DFT results

Formula  Space group  Case  Functional  Result
CeRuSn  C2/m, monoclinic  (001) face, 19.2 Å slab  LDA  E_vac − EF 4.33 eV
Pd5ZnSe  P4/mmm, tetragonal  -  BEEF-vdW  electronic DOS in a window of about ±0.4 eV centered on the Fermi energy 0.331 states/eV per atom